Calculated properties

According to harmonic transition-state theory on rev-vdW-DF2, Ru(C2H5)* + O* → Ru(CH3CH)* + OH* on Ru(10-15) (remark: this method missed its lab check on barriers) has a log10 of the forward rate constant in s⁻¹ (200 °C, per site at unit coverages) of 1.3, a log10 of the forward rate constant in s⁻¹ (300 °C, per site at unit coverages) of 3.3, a log10 of the forward rate constant in s⁻¹ (400 °C, per site at unit coverages) of 4.7 and a log10 of the backward rate constant in s⁻¹ (300 °C, per site at unit coverages) of 4.0.

According to harmonic transition-state theory on r2SCAN+rVV10//rev-vdW-DF2, CCHCH2CCCH2CH2CO* + O* → CCHCHCCCH2CH2CO* + OH* on Ir(211) (remark: the same calculation in rev-vdW-DF2 missed its lab check on barriers) has a log10 of the forward rate constant in s⁻¹ (200 °C, per site at unit coverages) of -0.6, a log10 of the forward rate constant in s⁻¹ (300 °C, per site at unit coverages) of 1.7, a log10 of the forward rate constant in s⁻¹ (400 °C, per site at unit coverages) of 3.4 and a log10 of the backward rate constant in s⁻¹ (300 °C, per site at unit coverages) of -1.4.

At the harmonic transition-state theory on rev-vdW-DF2 level, CH3NCH2(ads) → CH3NCH(ads) + H(ads) on Al3Sc(111) with mixed Al/Sc termination (remark: this method missed its lab check on barriers) shows a log10 of the forward rate constant in s⁻¹ (200 °C) of 7.7, a log10 of the forward rate constant in s⁻¹ (300 °C) of 8.7, a log10 of the forward rate constant in s⁻¹ (400 °C) of 9.3, a log10 of the backward rate constant in s⁻¹ (300 °C, per site at unit coverages) of 8.4 and a log10 of the reaction probability per collision from the gas (300 °C) of 0.0.

At the harmonic transition-state theory on RPBE//rev-vdW-DF2 level, the reaction Rh(acac)3* → Rh(CH3C(O)CHC(CH2)O)(acac)2* + H* on Rh(111) precovered with 1.3 acac per nm² (1.57 nm² cell, acac: acetylacetonate) (remark: may be too fast, as any rise to the separated fragments isn't counted; the reactant is unbound in this method, so this means little) shows a log10 of the forward rate constant in s⁻¹ (200 °C) of 8.7, a log10 of the forward rate constant in s⁻¹ (300 °C) of 9.4 and a log10 of the forward rate constant in s⁻¹ (400 °C) of 10.0.

At the harmonic transition-state theory on optB88-vdW//rev-vdW-DF2 level, the reaction Ti(N(CH3)2)2Cl* + Al(CH3)3Cl* → Ti(N(CH3)2)2(CH3)Cl* + Al(CH3)2Cl* on Al-terminated Al3Ti(110) (remark: the same calculation in rev-vdW-DF2 missed its lab check on barriers) shows a log10 of the forward rate constant in s⁻¹ (200 °C, per site at unit coverages) of -0.3, a log10 of the forward rate constant in s⁻¹ (300 °C, per site at unit coverages) of 1.7 and a log10 of the forward rate constant in s⁻¹ (400 °C, per site at unit coverages) of 3.2.

At the harmonic transition-state theory on rev-vdW-DF2 level, CH3OH(ads) → CH3O(ads) + H(ads) on Mo(110) at a CH2CHCH2 precoverage of 2.7 nm⁻² (slab area 1.12 × 10⁻¹⁴ cm² per cell) (remark: this method missed its lab check on clean surfaces' barriers) shows a log10 of the forward rate constant in s⁻¹ (200 °C) of 11.9, a log10 of the forward rate constant in s⁻¹ (300 °C) of 12.1, a log10 of the forward rate constant in s⁻¹ (400 °C) of 12.3 and a log10 of the backward rate constant in s⁻¹ (300 °C, per site at unit coverages) of -1.9.

According to harmonic transition-state theory on RPBE//rev-vdW-DF2, the elementary step W(OH)F4* + * → WOF4* + H* on W(110) has a log10 of the forward rate constant in s⁻¹ (200 °C) of 7.3, a log10 of the forward rate constant in s⁻¹ (300 °C) of 8.3, a log10 of the forward rate constant in s⁻¹ (400 °C) of 8.9 and a log10 of the backward rate constant in s⁻¹ (300 °C, per site at unit coverages) of 0.5.

At the harmonic transition-state theory on rev-vdW-DF2 level, the reaction AlH(CH3)F* → AlHF* + CH3* on Al/Rh-terminated RhAl(110) (remark: this method missed its lab check on barriers) shows a log10 of the forward rate constant in s⁻¹ (200 °C) of 4.7, a log10 of the forward rate constant in s⁻¹ (300 °C) of 6.1, a log10 of the forward rate constant in s⁻¹ (400 °C) of 7.1 and a log10 of the reaction probability per collision from the gas (300 °C) of 0.0.

According to harmonic transition-state theory on RPBE//rev-vdW-DF2, TiF4* + H* → TiF3* + HF* on the Si-terminated C49-TiSi2(021) surface (lattice parameters a < c < b) (remark: only an estimate, as no saddle converged) has a log10 of the forward rate constant in s⁻¹ (200 °C, per site at unit coverages) of -7.4, a log10 of the forward rate constant in s⁻¹ (300 °C, per site at unit coverages) of -3.8 and a log10 of the forward rate constant in s⁻¹ (400 °C, per site at unit coverages) of -1.3.

According to harmonic transition-state theory on rev-vdW-DF2, Ti(HCl)NCl2* formation from Ti(NH)Cl3* on N/Ti-terminated TiN(100) (remark: this method missed its lab check on barriers) has a log10 of the forward rate constant in s⁻¹ (200 °C) of -11.8, a log10 of the forward rate constant in s⁻¹ (300 °C) of -7.2 and a log10 of the forward rate constant in s⁻¹ (400 °C) of -4.0.

According to harmonic transition-state theory on r2SCAN+rVV10//rev-vdW-DF2, bond cleavage in CH2NCH* yielding CH2NC* + H* on ε-TaN(10-11) terminated by N atoms (remark: the same calculation in rev-vdW-DF2 missed its lab check on barriers; the barrier may be too low, as DFT didn't follow the whole path) has a log10 of the forward rate constant in s⁻¹ (200 °C) of 0.2, a log10 of the forward rate constant in s⁻¹ (300 °C) of 2.5, a log10 of the forward rate constant in s⁻¹ (400 °C) of 4.1 and a log10 of the backward rate constant in s⁻¹ (300 °C, per site at unit coverages) of 4.4.

According to harmonic transition-state theory on optB88-vdW//rev-vdW-DF2, the elementary step CH3N(CH3)CH2CN(CH3)CH3* + * → CH3N(CH2)CH2CN(CH3)CH3* + H* on Ni(111) (remark: the same calculation in rev-vdW-DF2 missed its lab check on barriers) has a log10 of the forward rate constant in s⁻¹ (200 °C) of 5.2, a log10 of the forward rate constant in s⁻¹ (300 °C) of 6.5, a log10 of the forward rate constant in s⁻¹ (400 °C) of 7.5 and a log10 of the backward rate constant in s⁻¹ (300 °C, per site at unit coverages) of 5.4.